## cubic Ag3VTe4 (space group P-43m)
DFT-PBEsol results
remark: doubtful
low-frequency dielectric constant: 10.6

## hexagonal KInO2 (space group P6_3/mmc), +2% biaxial strain parallel to (11-20), zero out-of-plane strain
N12 results
low-frequency dielectric constant: 11.5